DFT results

amorphous InGaZnO4 with 6.9 OH per nm², surface Ga atom (bonded to 4 O, and to N of the adsorbate; 1.0 Å below the adsorbate-free surface's top heavy atom) beside intact adsorbed SiH3(NMe2), coverage 0.86 per nm²
functional: HSE06 ΔSCF on r2SCAN+rVV10 geometries
remark: its lab check passed, but had no case like this; one small patch, and a learned potential made the glass; the surface is metastable, as it has a lower form; partly dissociated, with a bond stretched by over 18%
core-level Ga 2p3/2 binding-energy shift (relative to the substrate's own line): 0.18 eV